{"formula": "unsupported (100) thin film of β-phase (C2/m) Ga2O3 with a thickness of 2 cation layers", "case": "indexed with a = 12.2 Å, b = 3.0 Å, c = 5.8 Å, no adsorbates", "xc": "HSE06 on r²SCAN+rVV10 geometries", "remark": "not checked against measurements", "γ_surf (mean of both faces) [J/m^2]": 0.49, "energy relative to the bulk β (C2/m) phase [meV per cation]": 269.5, "magnitude of the vacuum-level offset between the two faces [eV]": 0.00}